First-principles data

Formula; Space group; Case; Theory; Remark; Result
BN; P63/mmc; (0001) surface, layered hexagonal structure, 19.6 Å slab, relaxed in the 1×1 cell, cut between atomic planes 3.26 Å apart, with B and N outermost on both sides; r2SCAN+rVV10; on a k-mesh that may miss the band edges; calculated band gap of the slab (with its surface states) 4.88 eV
tantalum hemicarbide (Ta2C); P-3m1; H interstitial (H_i), another low-energy site, H with 6 Ta and 2 C neighbors, 2.17 Å from the nearest ideal Ta lattice position; DFT-r2SCAN; rough, from a coarse k-mesh; relaxation volume 0.9 Å³
an O vacancy near the interface of amorphous HfO2 on amorphous Al2O3; -; 1.9 Å into the amorphous Al2O3 from interface 1, total charge +1, reaction: H in the O vacancy → the vacancy + H on a nearby anion; HISS; "one path at one site in one model; not checked against measurements"; "forward barrier 3.67 eV; reverse barrier 1.19 eV; reaction energy (final less initial state) 2.48 eV"
melt-quenched amorphous InGaZnO4 (quench rate 3 K/ps); -; "Zn atom (bonded to 4 O; 3.72 Å from the defect) at an O vacancy (charge 0; the missing O was bonded to 2 Ga and 2 Zn; nearest metals Ga at 1.5 Å, Zn at 1.8 Å, Zn at 1.9 Å, Ga at 2.4 Å and Zn at 3.5 Å)"; DFT-r2SCAN; "not checked against measurements; a learned potential made the glass; with the core hole its sign may differ"; "initial-state Zn 1s binding-energy shift (relative to its element's mean in the defect-free film) -0.47 eV; initial-state Zn 1s binding-energy shift (relative to the same atom without the defect) -0.17 eV"
bare Cu(111); -; ordered monolayer of the carboxylic acid C13H10O2 (R-COOH → RCOO* + ½ H2, R = biphenyl-4-yl); r2SCAN+rVV10 on rev-vdW-DF2 geometries; this kind of calculation missed its lab check; packing density with the lowest energy per molecule (out of 3.64, 4.55 and 5.21) 4.55 molecules/nm²
sapphire (aluminium oxide); -; substitutional N on the O site (N_O), charge 0, spin 1/2, about C2 symmetry, nucleus: Al with 6 O at 1.85 to 2.02 Å, 4.69 Å from the atom with the most spin, mean of 2 alike; PBEsol on HSE06 geometries; the isotropic part lacks core polarization; "isotropic ²⁷Al hyperfine coupling a 3.92 MHz; axial ²⁷Al hyperfine coupling b (A∥ = a + 2b) 0.91 MHz"
interstitial C near the interface of SiO2 on the polar faces of 4H-SiC; -; 3.3 Å into the amorphous SiO2 from interface 1, the Si face, (0001), of 4H-SiC against SiO2, bonded to 1 O + 1 Si at charge +2, bonded to 1 O + 2 Si at charge -2; HISS; "one site in one model; includes a wider rearrangement of the stack; the same calculation in HSE06 missed its lab check"; "effective correlation energy U (charge +1) 0.49 eV; effective correlation energy U (charge 0) 2.11 eV; effective correlation energy U (charge -1) 1.42 eV"
[Ir(NH3)2(H2O)4]⁴⁺ in aqueous solution; -; oct., spin mult. 2; B3LYP-D4/C-PCM with 12 explicit outer waters; a ligand is largely a radical, so the oxidation state is only formal; "mean bond length from Ir to ammonia 2.061 Å; mean bond length from Ir to water 2.093 Å; number of hydrogen bonds donated to the outer waters 10; number of hydrogen bonds accepted from the outer waters 3"